Computed values

Task: estimate the DFT-HSE06 result for interstitial H near the interface of SiO2 on relaxed Si0.25Ge0.75(001) (1.2 Å into the amorphous SiO2 from interface 2, bonded to 1 Ge at charge +1, bonded to 1 Si at charge -1) (remark: one site in one model; its rebonding leaves an atom further out short of a bond; its depth differs with its charge; this method missed its lab check).
Answer: (+1/-1) charge transition level above the VBM of Si₀.₂₅Ge₀.₇₅ 0.17 eV, energy from the +1/-1 defect transition level up to the Si₀.₂₅Ge₀.₇₅ CBM 0.66 eV, trap energy ET − EV for the +1/-1 transition, with respect to the a-SiO₂ valence band 4.56 eV and trap depth below the conduction band of amorphous SiO₂, +1/-1 transition 2.92 eV